1. Mg3Zn5S3O2SeTe2 [Pmm2]: MS0 (remark: doubtful: it includes the strain energy of another functional's geometry) energy relative to the composition-weighted average of Zn₈S₃O₂SeTe₂ and Mg₈S₃O₂SeTe₂ in their Pmm2 forms -22.99 meV/atom
2. Zn₄Mg₄S₃O₂SeTe₂ [Pmm2]: MACE-MPA-0 (machine-learned potential) (remark: doubtful: the cell and its end members may not have kept one structure) energy relative to the composition-weighted average of Zn₈S₃O₂SeTe₂ and Mg₈S₃O₂SeTe₂ in their Pmm2 forms 8.047 meV/atom